DFT results

Formula; Space group; Functional; Remark; Energy of formation [eV per atom]
Li2HSbS4; No. 1; PBEsol; -; -0.56
LiFeHfSnO6; No. 146; PBEsol; not the ground state; -2.16
BaAgCuAs2; No. 129; r2SCAN+rVV10+SOC; -; -0.62
Sb4SeO7; No. 2; rev-vdW-DF2; -; -1.23
Ag2InGaGeO6; No. 5; mBEEF; doubtful: it includes the strain energy of another functional's geometry; -1.42
FeCo2Pt5; No. 8; PET-OMat-S (machine-learned potential); -; -0.14
Ga2Al2N3As; No. 8; r2SCAN; -; -0.68
Pt2B; P63/mmc; RPA@r2SCAN; -; -0.15
Sr2TeI2; No. 164; r2SCAN+rVV10; -; -2.13
La2Cu3ZnSn4; No. 115; PBEsol; -; -0.51
MgCdHg2Se4; No. 156; SOGGA; -; -0.50
Cs2KHSe2O8; No. 12; PBEsol; -; -1.34
TiFePtNi; No. 99; PBEsol; -; -0.40
LaLuCu2Ni2; No. 164; revTPSS; doubtful: it includes the strain energy of another functional's geometry; -0.26
Ga4PBi3; No. 160; PET-MAD-S 1.6 (machine-learned potential); -; -0.05
Li2InBS4; Ama2; LDA; doubtful: it includes the strain energy of another functional's geometry; -0.92
Ag2S3; No. 43; LDA; doubtful: it relaxed to a cell whose proportions differ from the given one's by over 8%; -0.10
KAu2PO4; I-42m; PBEsol; -; -1.16
Mg3V2S8; No. 166; r2SCAN; -; -0.96
In2ScPd3; No. 123; HSE06; doubtful: it includes the strain energy of another functional's geometry; -0.87
Y4Cu2ZnGa; No. 166; r2SCAN; -; -0.39
Mn3Ni2; No. 123; r2SCAN; doubtful: it relaxed to a cell whose proportions differ from the given one's by over 8%; -0.22
Pt2AuAl; P4/mmm; HSE06; -; -0.75
Cu3InSnBi; R3; PET-OMAD-S (machine-learned potential); -; 0.16